Simulation summary

## UP₂O₆F₂ (space group P3̄m1)
r2SCAN+rVV10 results
E_f: -2.92 eV atom⁻¹

## cubic RbNiF₃ (space group Pm3̄m)
r2SCAN+U results
conduction-band effective mass: 2.70 m₀

## W4Mo5Cr (space group P4/mmm)
r²SCAN results
real relative permittivity (n² − k²) at 633 nm: 2.1
ε″(633 nm): 30

## CaLa₂Y₂ (space group R3̄m)
r²SCAN results
width of the hyperbolic frequency range: 0.00 eV
⟨ε2^inter⟩ (800–2500 nm): 30